- monoclinic W<sub>35</sub>C<sub>36</sub> (space group Cm), (2 0 1) slab: r²SCAN γ<sub>surf</sub> 3.51 J m-2
- BaLa2ZnTe5 (space group I4/mcm), (102) surface: r²SCAN γ<sub>surf</sub> 0.41 J m-2
- rhombohedral Co<sub>3</sub>Ge<sub>2</sub> (space group R-3m), (02-21) slab: r²SCAN γ<sub>surf</sub> 1.49 J m-2
- tetragonal Hg<sub>2</sub>Cd<sub>2</sub>TeSe<sub>3</sub> (space group P-4m2), (1 0 0) slab: r2SCAN+rVV10 (remark: perhaps lowered by a distortion) γ<sub>surf</sub> 0.40 J m-2